Computed values

| Crystal | Symmetry | Case | Theory | Specific surface energy [J/m2] |
|---|---|---|---|---|
| Fe3Al2Ge | P63/mmc | (10-10) surface, 12.6 Å film | DFT (PBEsol) | 2.18 |
| IrIn5(1 0 0) | I4/mcm, no. 140 | 3.5 Å film | PET-OMat-S (machine-learned potential) | 0.57 |